Calculated properties

Q: What does r²SCAN ΔSCF on r²SCAN+rVV10 geometries give for a surface O atom (bonded to 2 H and Hf; 0.2 Å above the adsorbate-free surface's top heavy atom) beside intact adsorbed Co(CO)3(NO) on OH-terminated m-HfO₂(1̄11) (terminal OH: 2.3 nm⁻², bridging OH: 2.3 nm⁻²) (coverage 0.76 per nm²) (remark: its lab check passed, but had no case like this; a bond of the surface opens)?
A: The BE(O 1s) relative to E_vac of the surface prior to adsorption (single-line experimental calibration) is 539.78 eV, the ΔBE(O 1s) vs. the substrate peak is 4.57 eV, the initial-state contribution to the O 1s core-level shift relative to the substrate peak is 2.44 eV and the core-hole screening contribution to the O 1s BE shift relative to the substrate signal is 2.13 eV.

Q: What does HSE06 ΔSCF on r²SCAN+rVV10 geometries give for a surface O atom (bonded to Si, and to Ru of the adsorbate; 0.3 Å below the adsorbate-free surface's top heavy atom) beside the adsorbed product of the step O-Ru(C5H5)* + H2O + H2O → O-Ru(OH)* + CpH + H2O (earlier: RuCp2 binds at O-H and loses Cp as CpH) on α-cristobalite SiO₂(101) surface with 4.9 single silanol groups per nm² (coverage 0.61 per nm²) (remark: its lab check passed, but had no case like this; the product may have lower forms)?
A: The BE(O 1s) relative to E_vac of the surface prior to adsorption (single-line experimental calibration) is 536.37 eV and the ΔBE(O 1s) vs. the substrate peak is -1.58 eV.